Calculated properties

gas-phase dissociation SbH2(OSiMe3)⁺ (in loosely held pieces) → SbH(OSiMe3)⁺ + H | ωB97M-V//ωB97X-D3(BJ) (remark: not checked against measurements) | dissociation energy at 0 K 1.93 eV
the gas-phase dissociation Pt(NH2)(acac)⁻ → Pt(acac) + NH2⁻, acac: acetylacetonato | ωB97M-V//ωB97X-D3(BJ) (remark: not checked against measurements) | dissociation energy at 0 K 3.94 eV
gas-phase dissociation Fe(dmbd)(CO)3⁻ (rearranged) → Fe(dmbd)(CO)2⁻ + CO, dmbd: 2,3-dimethylbutadiene | ωB97M-V//ωB97X-D3(BJ) (remark: not checked against measurements; the double hybrid and the other functionals disagree) | dissociation energy at 0 K 0.66 eV
gas-phase dissociation Sc(OH)(OiPr)2⁺ → Sc(OH)(OiPr)⁺ + OiPr | ωB97M-V//ωB97X-D3(BJ) (remark: not checked against measurements) | dissociation energy at 0 K 1.94 eV